SevenNet-l3i5 (machine-learned potential) gives ordered InGa0.5Al0.5O3 (No. 146) (-1% [0001] uniaxial strain) an elastic strain energy of 0.679 meV/atom and an axial stress under uniaxial loading (tensile positive) of -1.955 GPa. PBE gives LaYLu2O6 (Pm) (-2% uniaxial strain along [100]) an elastic strain energy of 2.213 meV/atom and an axial stress under uniaxial loading (tensile positive) of -2.329 GPa. PBEsol+D3 predicts that 2H-CuAlO2 (P63/mmc) (-1.2% biaxial strain in the (0001) plane) has an elastic strain energy of 3.320 meV/atom and a half-trace of the in-plane stress tensor (compression negative) of -4.765 GPa. MACE-MPA-0 (machine-learned potential) gives KLaSn2O6 (No. 123) ((001) in-plane biaxial strain of +2.4%, no out-of-plane cell relaxation) an elastic strain energy of 15.54 meV/atom and a half-trace of the in-plane stress tensor (compression negative) of 7.004 GPa.